Calculated properties

| Compound | Symmetry | Case | Method | Result |
|---|---|---|---|---|
| cubic Cs2 F6 Na1 Rh1 | No. 225 | - | r2SCAN | median energy of the optical transitions 13.05 eV |
| RbScGaF7 | Amm2 | - | evGW0@r2SCAN | median energy of the optical transitions 18.59 eV |
| tetragonal Hf1 O10 V2 W1 | No. 75 | - | r2SCAN | median energy of the optical transitions 5.570 eV |
| hexagonal magnesium telluride | No. 194 | at a pressure of 4 GPa | PBEsol | median energy of the optical transitions 4.913 eV |
| Li2BaSiO4 | I-42m | -2% biaxial strain in the (100) plane | r2SCAN | median energy of the optical transitions 11.68 eV; energy relative to the unstrained cell 5.121 meV/atom; mean in-plane stress, positive in tension -3.167 GPa |
| La2Si2O7 | C2/m | at 10 GPa | r2SCAN | median energy of the optical transitions 11.26 eV |
| orthorhombic In1 N3 W1 | No. 26 | +3% (001) biaxial strain, out-of-plane dimension fixed | HSE06+BSE | median energy of the optical transitions 4.306 eV |
| rhombohedral Bi2 Ca1 O6 Zr1 | No. 146 | at a pressure of 8 GPa | r2SCAN | median energy of the optical transitions 6.786 eV |
| Pb2HgO2Cl2 | C2/m | - | r2SCAN+rVV10 | median energy of the optical transitions 6.644 eV |
| hexagonal Ga2 P2 Sr1 | No. 194 | lattice parameters set to SrAl2P2 values | TM | median energy of the optical transitions 3.605 eV |
| BaAgPTe4 | I-4 | - | HSE06+BSE | median energy of the optical transitions 3.785 eV |
| orthorhombic Ag2 Hf1 Rb2 Se4 | No. 21 | - | revTPSS | median energy of the optical transitions 5.292 eV |